With SCAN+rVV10, we obtain for Zr substituting for Hf (site 1 of 3) in Hf5C4N (C2/m) (1 in 15) an electronic DOS in a window of about ±0.4 eV centered on the Fermi energy of 0.143 states/eV per atom.
Calculations on the Zn4Pd5Zr (110) surface (#123) (8.5 Å film) with DFT (r2SCAN) yield a WF of 4.41 eV.
Calculations on the (11-20) surface of Cd4ZnS4Te (R3m) (8.3 Å film) with vdW-DF-cx yield a calculated VBM–CBM gap of 1.60 eV.
Calculations on the ordered Mg0.5Zn0.5O (100) surface (#33) (5.7 Å film) with DFT (r2SCAN) yield an E_vac − E_CBM of 3.13 eV.
Calculations on an isolated sheet of BiSnSbTe4 (#10) (1 layer) with SG4 yield an E_vac − E_CBM of 4.23 eV.
Calculations on HfCo2Si2 (#139) with DFT-LDA yield an electronic DOS in a window of about ±0.4 eV centered on the Fermi energy of 0.559 states/eV per atom.
Calculations on substitutional Sr on the K site in KCsSb3 (#69) (1 in 6) with DFT (r2SCAN) yield a lattice parameter a of 9.027 Å, a lattice constant b of 10.78 Å, a lattice constant c of 17.83 Å, a mean dopant–neighbour distance over the 10 closest atoms of 3.668 Å and a per-atom volume change ΔV/V0 of -3.048 %.
Calculations on substitutional Bi on the Ge site in stannite copper zinc germanium sulfide (#121) (1 in 4) with DFT-LDA yield a calculated energy separation between the highest filled and lowest empty states of 0.000 eV.
Calculations on Ca2Cs4Cl4I3Br (#38) with DFT (PBEsol) yield a formation enthalpy of -2.08 eV per atom.
Calculations on RhNbSe2Te2 (Pm) with r2SCAN+D3(BJ) yield an average interlayer spacing of 6.378 Å.
Calculations on substitutional Ag on the Cu site in stannite copper cobalt germanium sulfide (1 in 8) with r2SCAN+rVV10 (remark: not the ground state) yield a total spin moment per cell of 12 Bohr magnetons and a maximum site-projected spin moment of 2.316 Bohr magnetons.
Calculations on In8Pt3PdZr4 (#139) with r2SCAN+SOC (remark: doubtful: it includes the strain energy of another functional's geometry) yield a mixing energy relative to ZrPdIn2 and ZrPtIn2 in the P4/mmm structure of -3.287 meV/atom.
With DFT (r2SCAN), we obtain for substitutional Bi on the W site (site 2 of 2) in monoclinic tungsten trioxide (#14) (1 in 8) a lattice parameter a of 7.606 Å, a lattice constant b of 7.605 Å, a lattice constant c of 10.73 Å, a mean dopant–neighbour distance over the 6 closest atoms of 2.071 Å and a per-atom volume change ΔV/V0 of 3.654 %.
With DFT (PBEsol), we obtain for Ag5Ni3 (#65) a formation enthalpy of 0.24 eV per atom.
Calculations on the Sn4CdTe5 (100) surface (#87) (19.7 Å film) with DFT (PBEsol) yield a mean nearest-neighbour distance of 2.994 Å, a slab thickness between the outermost nuclei of 18.71 Å and a closest atom–atom distance of 2.875 Å.
Calculations on Hg3MgCa2O6 (#12) with DFT (PBEsol) yield a mean clamped-ion dielectric constant of 4.548 and a zero-frequency electronic refractive index (directional average) of 2.132.